First-principles data

* rock-salt MgS (Fm-3m): r2SCAN's bands fitted to HSE06's (with spin-orbit coupling) Eg used (HSE06+SOC) 3.80 eV
* Cd2MgO3 (P-3m1), temperature: 300, bands: hse06, carriers: holes, doping: 19: phonons at Γ and the response to a field (r2SCAN) low-frequency dielectric constant used as input to AMSET 15.6, effective polar phonon energy 63 meV
* silver thiophosphate (Pmn21): MPB, on r2SCAN with the gap of HSE06 minimum center-to-center spacing of two waveguides at a wavelength of 1550 nm 1609 nm
* BFMg2O3 (Pnma): GGA-PBEsol shear modulus 59 GPa, Young's modulus of elasticity 153 GPa